Computed values

Within r2SCAN, NbPtS2Se2 (C2/m, no. 12) is found to have a N(E) within ~0.2 eV of EF of 0.567 states/eV per atom.
AuCuSn2 (P-3m1, no. 164) (+1.2% [0001] uniaxial strain) was studied in r²SCAN+D3(BJ), where its N(E) within ~0.2 eV of EF equals 0.307 states/eV per atom and its average electron speed at the Fermi level equals 12.04 10⁵ m/s.